ruthenium monoaluminide (RuAl) [Pm-3m], Ir diffusion via vacancies, replacing ruthenium, with a ruthenium-site vacancy as its partner
functional: optB86b-vdW on r2SCAN geometries
remark: not checked against measurements; activation energies built on it missed their lab check
barrier to long-range 3D migration: 2.52 eV
highest saddle-point energy for solute jumps, relative to the most stable solute–vacancy pair: 2.52 eV